r2SCAN+D3(BJ) gives a neutral vacancy on the indium sublattice (next to 1 In, 2 S and 1 Se) in In3GaSe2S2 [Cm] (24-site supercell, all Δμ = 0 relative to the elemental phases) a formation energy of 3.85 eV.

vdW-DF-C09 gives a neutral W vacancy in NbWSi2C4 [P3m1] (32-atom cell, from the pure elements) (remark: doubtful: it includes the strain energy of another functional's geometry) a formation energy of 2.64 eV.

HSE06 gives neutral antisite titanium on the tantalum sublattice (site 3 of 4) in Ti3Ta4NbC4 [P3m1] (48-site supercell, all Δμ = 0 relative to the elemental phases) (remark: doubtful: it includes the strain energy of another functional's geometry) a formation energy of -0.01 eV.

HSE06 predicts that a neutral vacancy on the cobalt sublattice in TiCoAl4 [Amm2] (36-site supercell, all Δμ = 0 relative to the elemental phases) (remark: doubtful: it includes the strain energy of another functional's geometry) has a formation energy of 0.87 eV.

PBEsol gives a neutral Rh vacancy (site 2 of 4) in Ta2MoRh9 [P4/mmm] (48-atom cell, from the pure elements) a formation energy of 2.97 eV.

r2SCAN predicts that a neutral vacancy on the sodium sublattice (site 2 of 2) in NaBaBO3 [C2/m] (48-site supercell, all Δμ = 0 relative to the elemental phases) has a formation energy of 4.17 eV.

r2SCAN gives a neutral vacancy on the palladium sublattice in FePtPdCu [I-4m2] (32-site supercell, all Δμ = 0 relative to the elemental phases) a formation energy of 1.84 eV.

r2SCAN+SOC predicts that neutral antisite tantalum on the tungsten sublattice (site 2 of 3) in Ta3W2Mo [Cmmm] (36-site supercell, all Δμ = 0 relative to the elemental phases) (remark: doubtful: it includes the strain energy of another functional's geometry) has a formation energy of 0.32 eV.

PBEsol gives a neutral vacancy on the aluminum sublattice (site 4 of 4) in ScGaAl4N6 [P3m1] (36-site supercell, all Δμ = 0 relative to the elemental phases) a formation energy of 9.11 eV.

PET-OMat-S (machine-learned potential) gives a neutral vacancy on the phosphorus sublattice (next to 4 In) in In3GaP3As [Amm2] (32-site supercell, all Δμ = 0 relative to the elemental phases) a formation energy of 1.89 eV.

HSE06 predicts that a neutral interstitial hydrogen atom in MgIrZn2O6 [R3] (40-site supercell, all Δμ = 0 relative to the elemental phases) (remark: doubtful: it includes the strain energy of another functional's geometry) has a formation energy of -2.04 eV.

r2SCAN-L gives a neutral Cu-on-Si antisite in SrCuGaSi2 [I-4m2] (25-atom cell, from the pure elements) (remark: doubtful: it includes the strain energy of another functional's geometry) a formation energy of -0.19 eV.

SCAN predicts that a neutral interstitial hydrogen atom in MgZn6O7 [R3] (28-site supercell, all Δμ = 0 relative to the elemental phases) (remark: doubtful: it includes the strain energy of another functional's geometry) has a formation energy of 1.65 eV.

PET-MAD-S 1.6 (machine-learned potential) predicts that a neutral vacancy on the boron sublattice in AlB2-type NbB2 [P6/mmm] (supercell of 24 atoms, under niobium-rich conditions) has a formation energy of -0.65 eV.

PBEsol predicts that a neutral vacancy on the rhodium sublattice in YbRhIn5 [P4/mmm] (28-site supercell, all Δμ = 0 relative to the elemental phases) has a formation energy of 1.68 eV.

rVV10 predicts that a neutral native sulfur interstitial in Hf2ZrNbS8 [Pm] (24-site supercell, all Δμ = 0 relative to the elemental phases) has a formation energy of 1.14 eV.